formula & symmetry & case & theory & result \\
\hline
Zn5S2SeTe2 & R3m & +1% uniaxial strain along [1-100] & DFT (PBEsol) & E(ε) − E(0) 0.545 meV atom⁻¹; uniaxial stress σ (positive in tension) 0.755 GPa \\
Mg₂Zn₃S₄Te & R3m & (0001) plane strained biaxially by +0.75% & DFT (PBEsol) & E(ε) − E(0) 0.883 meV atom⁻¹; average in-plane stress (tensile positive) 0.843 GPa \\